{"formula": "Sc5InGaN7", "sg": "R3m", "xc": "r2SCAN", "directionally averaged hole effective mass (harmonic mean) [m₀]": 0.511}
{"formula": "La3Pd4Cu4", "sg": "Immm", "xc": "r2SCAN", "volume [Å³/atom]": 19.5}
{"formula": "TiNiCuAl", "sg": "P-3m1", "xc": "PBEsol+DMFT", "calculated bandgap energy [eV]": 0.00}
{"formula": "BaSr2AlO4F", "sg": "I4/mcm", "xc": "PBEsol", "volume [Å³/atom]": 14.5}
{"formula": "manganese mononitride (MnN)", "sg": "I4/mmm", "case": "+2% biaxial strain in the (100) plane, other dimensions held", "xc": "HSE06", "calculated bandgap energy [eV]": 0.00}
{"formula": "LaScNb2Si2", "sg": "Ima2", "case": "on the lattice of LuScNb2Si2", "xc": "PBEsol", "near-Fermi-level density of states (DOS, window half-width ≈ 0.4 eV) [states/eV per atom]": 0.737}
{"formula": "SmTi2GaN", "sg": "P4/mmm", "case": "at 3 GPa", "xc": "PBEsol", "volume [Å³/atom]": 15.9}
{"formula": "MnBPb", "sg": "P21/m", "case": "spins up-up-down-down", "xc": "HSE12s", "calculated bandgap energy [eV]": 0.00}